Calculated properties

## gaseous PtCl4, name: platinum tetrachloride
binary-encounter-Bethe (BEB) theory on G0W0 levels//ωB97X-D3(BJ) results
remark: not checked against measurements
total electron ionization cross section at 100 eV: 18.8 Å²
total electron ionization cross section at 200 eV: 14.7 Å²
total electron ionization cross section at 500 eV: 8.56 Å²
total electron ionization cross section at 1000 eV: 5.16 Å²

## gaseous AlCl2(OtBu), name: (tert-butoxo)dichloroaluminium
binary-encounter-Bethe (BEB) theory on G0W0 levels//ωB97X-D3(BJ) results
remark: not checked against measurements
total electron ionization cross section at 100 eV: 21.4 Å²
total electron ionization cross section at 200 eV: 16.9 Å²
total electron ionization cross section at 500 eV: 9.80 Å²
total electron ionization cross section at 1000 eV: 5.92 Å²

## gaseous La(OAc)3, name: tris(acetato)lanthanum
binary-encounter-Bethe (BEB) theory on G0W0 levels//ωB97X-D3(BJ) results
remark: not checked against measurements
total electron ionization cross section at 100 eV: 28.1 Å²
total electron ionization cross section at 200 eV: 23.5 Å²
total electron ionization cross section at 500 eV: 14.3 Å²
total electron ionization cross section at 1000 eV: 8.83 Å²

## gaseous Ga(OMe)3, name: trimethoxogallium
binary-encounter-Bethe (BEB) theory on G0W0 levels//ωB97X-D3(BJ) results
remark: not checked against measurements
total electron ionization cross section at 100 eV: 17.1 Å²
total electron ionization cross section at 200 eV: 14.4 Å²
total electron ionization cross section at 500 eV: 8.95 Å²
total electron ionization cross section at 1000 eV: 5.60 Å²

## gaseous SOF, name: fluorooxosulfur
binary-encounter-Bethe (BEB) theory on G0W0 levels//ωB97X-D3(BJ) results
remark: not checked against measurements
total electron ionization cross section at 100 eV: 5.53 Å²
total electron ionization cross section at 200 eV: 4.80 Å²
total electron ionization cross section at 500 eV: 3.02 Å²
total electron ionization cross section at 1000 eV: 1.89 Å²

## gaseous BiH3, name: bismuth trihydride
binary-encounter-Bethe (BEB) theory on G0W0 levels//ωB97X-D3(BJ) results
remark: not checked against measurements
total electron ionization cross section at 100 eV: 5.72 Å²
total electron ionization cross section at 200 eV: 4.07 Å²
total electron ionization cross section at 500 eV: 2.19 Å²
total electron ionization cross section at 1000 eV: 1.28 Å²

## gaseous SiOClBr, name: bromochlorooxosilicon
binary-encounter-Bethe (BEB) theory on G0W0 levels//ωB97X-D3(BJ) results
remark: not checked against measurements
total electron ionization cross section at 100 eV: 10.9 Å²
total electron ionization cross section at 200 eV: 8.54 Å²
total electron ionization cross section at 500 eV: 4.95 Å²
total electron ionization cross section at 1000 eV: 2.98 Å²

## gaseous SiF3(OiPr), name: trifluoro(isopropoxy)silane
binary-encounter-Bethe (BEB) theory on G0W0 levels//ωB97X-D3(BJ) results
remark: not checked against measurements
total electron ionization cross section at 100 eV: 15.0 Å²
total electron ionization cross section at 200 eV: 12.8 Å²
total electron ionization cross section at 500 eV: 8.01 Å²
total electron ionization cross section at 1000 eV: 4.99 Å²

## gaseous CuHCl, name: chlorohydridocopper
binary-encounter-Bethe (BEB) theory on G0W0 levels//ωB97X-D3(BJ) results
remark: not checked against measurements
total electron ionization cross section at 100 eV: 7.14 Å²
total electron ionization cross section at 200 eV: 6.05 Å²
total electron ionization cross section at 500 eV: 3.91 Å²
total electron ionization cross section at 1000 eV: 2.50 Å²

## gaseous BCl3(NH3), name: amminetrichloroboron
binary-encounter-Bethe (BEB) theory on G0W0 levels//ωB97X-D3(BJ) results
remark: not checked against measurements
total electron ionization cross section at 100 eV: 14.9 Å²
total electron ionization cross section at 200 eV: 11.5 Å²
total electron ionization cross section at 500 eV: 6.61 Å²
total electron ionization cross section at 1000 eV: 3.97 Å²

## gaseous IrO2, name: iridium dioxide
binary-encounter-Bethe (BEB) theory on G0W0 levels//ωB97X-D3(BJ) results
remark: not checked against measurements
total electron ionization cross section at 100 eV: 8.43 Å²
total electron ionization cross section at 200 eV: 7.15 Å²
total electron ionization cross section at 500 eV: 4.45 Å²
total electron ionization cross section at 1000 eV: 2.76 Å²

## gaseous CO(OH)2, name: carbonic acid
binary-encounter-Bethe (BEB) theory on G0W0 levels//ωB97X-D3(BJ) results
remark: not checked against measurements
total electron ionization cross section at 100 eV: 6.84 Å²
total electron ionization cross section at 200 eV: 5.97 Å²
total electron ionization cross section at 500 eV: 3.78 Å²
total electron ionization cross section at 1000 eV: 2.36 Å²